| Formula | System | Theory | Remark | EB(Hf 4f7/2) (adsorbate-free surface E_vac = 0, calibrated to one experimental line) [eV] |
|---|---|---|---|---|
| hydroxylated monoclinic HfO₂(1̄11) surface (2.3 terminal OH/nm², 2.3 bridging OH/nm²) | surface Hf atom (bonded to 6 O, and to Cl of the adsorbate; 1.5 Å below the adsorbate-free surface's top heavy atom) beside intact adsorbed SiH3Cl, coverage 0.76 per nm² | HSE06 ΔSCF on r²SCAN+rVV10 geometries | its lab check passed, but had no case like this; partly dissociated, with a bond stretched by over 18%; its calibration, in a metal, may not carry over; at best metastable, as a reacted form is lower; less sure for a transition metal in a compound | 21.53 |